DFT results

r2SCAN+rVV10 run on Ru_W+V_Se defect complex in free-standing 2H-WSe2 single layer (remark: a lower bound, as the guest's own compounds aren't counted; not checked against measurements) finished: neutral-state formation energy at W-rich chemical potentials, with hexagonal close-packed ruthenium as the Ru source = 2.83 eV, neutral-state formation energy at Se-rich chemical potentials, with hexagonal close-packed ruthenium as the Ru source = 2.02 eV
RPBE on rescaled r2SCAN geometries run on an extra N atom in amorphous Ti37Al27C36, mean over cells, most stable site half filled in equilibrium with ideal N2 gas (remark: not checked against measurements; the glass itself settled at a site, which makes this unsure; a learned potential made the glass) finished: decadic logarithm of the 25 °C gas pressure in bars = -44.6, decadic logarithm of the 100 °C gas pressure in bars = -33.9, decadic logarithm of the 400 °C gas pressure in bars = -14.9
optB88-vdW//rev-vdW-DF2 run on reaction Al(C2H5)3Cl* + Ti(N(CH3)2)2Cl* → Ti(N(CH3)2)2(C2H5)Cl* + Al(C2H5)2Cl* on Al-terminated γ-TiAl(110) (remark: this method puts whole depositions too far uphill) finished: energy of reaction with all species adsorbed separately = -0.24 eV
r2SCAN on r2SCAN+rVV10 geometries run on bare Mo(110) slab, surface Mo atom (bonded to 10 Mo, and to 3 C of the adsorbate; 0.2 Å above the adsorbate-free surface's top heavy atom) beside the adsorbed product of the step Pt(MeCp)Me3 → Pt(MeCp)Me2* + Me*, surface coverage 0.89 nm⁻² (remark: the product may have lower forms) finished: ground-state Bader charge of Mo = 0.40 e, net Bader charge of the core-ionized molybdenum atom, core-hole charge included = -0.08 e
HSE06 on r2SCAN geometries run on amorphous In-Ga-Zn oxide (In:Ga:Zn = 3:1:2), In atom (bonded to 5 O at 2.07 to 2.23 Å) (the lower in coupling of 2 such), defect-free, quenched sample 2 (remark: such values missed their lab check, which had only other elements; a learned potential made the glass) finished: ¹¹⁵In C_Q = -261 MHz
transition-state theory on r2SCAN-D4//PBE0-D3(BJ) run on gas-phase reaction InMe2(NHEt) → InMe2(NH2) + C2H4 (remark: not checked against measurements) finished: log10(k∞/s⁻¹) at 200 °C = -14.3, log10(k∞/s⁻¹) at 300 °C = -9.5, log10(k∞/s⁻¹) at 400 °C = -6.1
ωB97X-D3(BJ) run on the transition state of the gas-phase reaction HfCpCl3 + Si(CH3)(OSiH3)3 → Hf(CH3)CpCl2 + SiCl(OSiH3)3, singlet path; second reactant: a molecular model of a methyl; surface modeled: a low-k organosilicate (remark: another of the model's groups binds in the highest saddle, which may lie too low) finished: Hf-Cl distance (breaking bond) = 3.06 Å, Mayer bond order for the Hf-Cl bond being cleaved = 0.20, Si-C distance (breaking bond) = 2.43 Å, Mayer bond order for the Si-C bond being cleaved = 0.38, d(Hf–C) of the forming bond = 2.35 Å, forming-bond Hf-C Mayer BO = 0.75
scalar-relativistic r2SCAN run on isolated neutral Ar–Sb diatomic system, energies in the center-of-mass system, collision at zero impact parameter, lowest state found (remark: not checked against measurements) finished: distance of closest approach r_0 at E = 1 eV = 2.645 Å, distance of closest approach r_0 at E = 3 eV = 2.166 Å, distance of closest approach r_0 at E = 10 eV = 1.758 Å, distance of closest approach r_0 at E = 30 eV = 1.455 Å, distance of closest approach r_0 at E = 100 eV = 1.130 Å, distance of closest approach r_0 at E = 300 eV = 0.843 Å
r2SCAN on HSE06 geometries run on beta-Ga2O3 [#12], N_O–Va_O complex, charge +2, spin 1/2, on the O site with 4 Ga at a mean 2.01 Å and the O site with 3 Ga at a mean 1.87 Å, about C1 symmetry, nucleus: Ga with 3 O at 1.84 to 1.87 Å and 1 N at 1.89 Å, 1.89 Å from the atom with the most spin (remark: the isotropic part lacks core polarization; in a test radical the isotropic part was over 25% off the all-electron value) finished: isotropic hf interaction constant a of ⁶⁹Ga = -129 MHz, axial hyperfine coupling constant b of ⁶⁹Ga (with A∥ = a + 2b) = 3.17 MHz
HSE06 ΔSCF on r2SCAN+rVV10 geometries run on amorphous Si3N4 with 4.3 NH2 and 4.3 NH per nm², O atom (in C6MoO6; bonded to C, and to Si of the surface) of reacted Mo(CO)6 (turned into C6H2MoNO6 (with NH2 from the slab, on Si)), coverage 0.86 per nm² (remark: not checked against measurements; one small patch, and a learned potential made the glass; the surface is metastable, as it has a lower form; other products may be lower) finished: core-level O 1s binding-energy shift (relative to O bonded to C in gaseous hexacarbonylmolybdenum) = -3.25 eV
optB88-vdW//rev-vdW-DF2 run on CCHCHC adsorbed on Ir(111) precovered with 3.9 O per nm², 1.03 nm² cell (remark: the same calculation in rev-vdW-DF2 missed its lab check on clean surfaces) finished: E_f (vs. CH4(g), H2(g)) = 4.44 eV, change in adsorption energy relative to the clean surface (positive = weaker binding) = 0.45 eV
PBEsol + Boltzmann transport with a constant relaxation time run on B2 RuAl, geometry optimized at the r²SCAN level (remark: the same calculation in r2SCAN missed its lab check on Hall coefficients for a constant mean free path) finished: ordinary R_H at 295 K (low-field limit, negative if electron-like) = 1.19 ×10⁻¹⁰ m³/C